crystal; space group; system; functional; remark; result
SnZr2CGe2; I-4m2, #119; -4.5% biaxial strain parallel to (001); r2SCAN; -; volume 23.1 Å³ per atom
beryllium dichloride (BeCl2); P-3m1, #164; -0.8% uniaxial deformation along [1-100]; PBE+D3(BJ); -; computed band gap 5.75 eV
GdAuIn; P-62m, #189; -; r2SCAN; -; net magnetic moment 2.41 μB per atom
Cd4SnS3Te2; I4mm, #107; at 1 GPa; PET-OMat-S (machine-learned potential); -; volume 24.8 Å³ per atom
Au4AgIn2Sn; Pmm2, #25; -; PBE; doubtful: it includes the strain energy of another functional's geometry; formation energy -0.12 eV per atom
zirconium(IV) selenide (ZrSe2); P-3m1, #164; at 3 GPa; GFN1-xTB (tight binding); doubtful: it relaxed to a cell whose proportions differ from the given one's by over 8%; "elastic constant C44 13.25 GPa; Poisson's ratio (Hill average) 0.336"
ZrSnS4; P-3m1, #164; keeping the TiSnS4 lattice; HSE06; -; computed band gap 1.25 eV
dimolybdenum nitride (Mo2N); R-3m, #166; -; LDA; -; "density of states within about 0.2 eV of the Fermi level 0.565 states/eV per atom; mean Fermi velocity 4.142 10⁵ m/s"
BST 50/50 (BaSrTi2O6); Amm2, #38; -; PBEsol; -; "density 5.659 g/cm³; mean distance to the nearest neighbour 2.061 Å; lattice constant a 7.837 Å; lattice constant b 5.579 Å; lattice constant c 5.592 Å; mean distance from the Ti site to its 6 nearest neighbours 1.972 Å"
Cd4Se3Te; P3m1; +1.5% uniaxial strain along [0001]; r2SCAN; -; mean transverse strain -0.460 %
CsPbI3; Pm-3m; on the lattice of CsPbBr3; PBE; without LO-TO splitting; highest zone-center phonon frequency 139 cm⁻¹
FeNiP2S6; C2, #5; -; PBEsol; -; "density of states within about 0.2 eV of the Fermi level 0.431 states/eV per atom; spin polarisation near the Fermi level -77.18 %; largest spin moment on one atom 3.052 μB"